According to DFT-r2SCAN, the (010) surface of Cr3Nb9S16 in P21 has a r2SCAN molecular adsorption energy of CH4 of -0.49 eV.
According to DFT-r2SCAN, the (001) facet of tetragonal Sr4ThB10C10 in P4/m, No. 83 has a r2SCAN molecular adsorption energy of CH4 of -0.09 eV.
According to DFT-r2SCAN, the (111) facet of cubic ScCu4Al in F-43m, No. 216 has a r2SCAN molecular adsorption energy of CH4 of -0.26 eV.
At the DFT-r2SCAN level, the (011) surface of Mg6Cr2RhV9O24 in C2/m shows a r2SCAN molecular adsorption energy of CH4 of -0.57 eV.